First-principles data

Pmmn RuB2(001) on I41/amd ScVO4(101); r2SCAN+rVV10 (remark: this method failed a lab check: work of separation); work of separation 1.43 J m⁻²
Pnma MoO3(100) on Fm-3m SnTe(110); r2SCAN+rVV10; work of separation 0.355 J m⁻²; smallest cross-interface atomic separation 2.37 Å; interfacial dipole shift 1.89 eV
hexagonal Be(10-11)/cubic NiAl(110) stack; r2SCAN+rVV10; work of separation 3.39 J m⁻²; smallest cross-interface atomic separation 2.12 Å; contact potential difference V_CPD 0.294 eV
fcc Ac(111)/anti-Ruddlesden–Popper Ca4Bi2O(001) stack; r2SCAN+rVV10 (remark: this method failed a lab check: work of separation); work of separation 0.968 J m⁻²
Fm-3m RbI(100) on Fm-3m RbF(100); r2SCAN+rVV10; work of separation 0.186 J m⁻²; smallest cross-interface atomic separation 2.95 Å; interfacial dipole shift 0.663 eV
zircon-type YVO4(110)/rhombohedral B6P(0001) stack; r2SCAN+rVV10; work of separation 2.50 J m⁻²; smallest cross-interface atomic separation 1.44 Å; interfacial dipole shift -0.825 eV
CsCl-type PrCd(100)/tetragonal Pb2ZrTiO6(100) [perovskite (110)] stack; r2SCAN+rVV10 (remark: this method failed a lab check: work of separation); work of separation 3.05 J m⁻²
Mo(110)/Ta-terminated TaN(0001) (tungsten carbide type) stack; r2SCAN+rVV10; work of separation 6.42 J m⁻²; work of adhesion Wad (at most 2γ_metal) 6.42 J m⁻²; wetting angle θ 25.1 °; interface spacing 2.38 Å
Ni(001)/TaN-terminated TaN(0001) (ε-TaN type) stack; r2SCAN+rVV10; work of separation 3.11 J m⁻²; work of adhesion Wad (at most 2γ_metal) 3.11 J m⁻²; wetting angle θ 86.1 °; interface spacing 1.87 Å
tetragonal Bi2O2Te(103)/tetragonal BaTiO3(210) stack; r2SCAN+rVV10; work of separation 1.29 J m⁻²; smallest cross-interface atomic separation 1.94 Å; interfacial dipole shift 0.552 eV
trigonal HfS2(0001)/monoclinic V2O5(001) stack; r2SCAN+rVV10; work of separation 0.200 J m⁻²; smallest cross-interface atomic separation 3.12 Å; interfacial dipole shift -0.739 eV
perovskite LaRhO3(100)/cubic Xe(110) stack; r2SCAN+rVV10; work of separation 0.194 J m⁻²; smallest cross-interface atomic separation 3.39 Å; interfacial dipole shift 0.309 eV
cubic LaPt2(111)/rhombohedral PdCoO2(0001) stack; r2SCAN+rVV10; work of separation 4.78 J m⁻²; smallest cross-interface atomic separation 2.13 Å; contact potential difference V_CPD -4.42 eV
L12 NbIr3(110)/orthorhombic LaScO3(100) stack; r2SCAN+rVV10 (remark: this method failed a lab check: work of separation); work of separation 2.43 J m⁻²
Tl(0001)/N-terminated TaN(0001) (tungsten carbide type) stack; r2SCAN+rVV10; work of separation 1.58 J m⁻²; work of adhesion Wad (at most 2γ_metal) 0.938 J m⁻²; wetting angle θ 0 °; interface spacing 2.11 Å
trigonal Er2O2Se(0001)/tetragonal CuGaS2(101) stack; r2SCAN+rVV10; work of separation 0.496 J m⁻²; smallest cross-interface atomic separation 1.98 Å; interfacial dipole shift -0.757 eV
P21/m ZrSe3(001) on Pnma GeS(001); r2SCAN+rVV10; work of separation 0.259 J m⁻²; smallest cross-interface atomic separation 3.42 Å; interfacial dipole shift -0.138 eV
orthorhombic LaOS(110)/trigonal SrZn2P2(0001) stack; r2SCAN+rVV10; work of separation 0.730 J m⁻²; smallest cross-interface atomic separation 2.04 Å; interfacial dipole shift -1.53 eV
hexagonal Zr(0001)/hexagonal Hf2S(0001) stack, lattice match 3; r2SCAN+rVV10; work of separation 4.43 J m⁻²; smallest cross-interface atomic separation 2.64 Å; contact potential difference V_CPD -1.76 eV
fcc Pt(100)/rock-salt ThP(100) stack; r2SCAN+rVV10; work of separation 4.01 J m⁻²; smallest cross-interface atomic separation 2.33 Å; contact potential difference V_CPD 2.91 eV
Co(0001)/rock salt-type TiC(001) stack; r2SCAN+rVV10; work of separation 3.33 J m⁻²; work of adhesion Wad (at most 2γ_metal) 3.33 J m⁻²; wetting angle θ 72.2 °; interface spacing 1.78 Å; vs measured: Co on TiC: work of adhesion 3.64 J/m² (liquid metal (wetting), wetting experiments)
I4/mmm SrGa4(101) on P63/mmc Re(10-10); r2SCAN+rVV10; work of separation 3.41 J m⁻²; smallest cross-interface atomic separation 2.57 Å; contact potential difference V_CPD -0.450 eV
tetragonal HfO2(100)/fergusonite GdNbO4(010) stack; r2SCAN+rVV10; work of separation 1.53 J m⁻²; smallest cross-interface atomic separation 2.16 Å; interfacial dipole shift -0.357 eV
F-43m InSb(110) on Pbcn AlTaO4(010); r2SCAN+rVV10; work of separation 0.466 J m⁻²; smallest cross-interface atomic separation 2.38 Å; interfacial dipole shift -0.0959 eV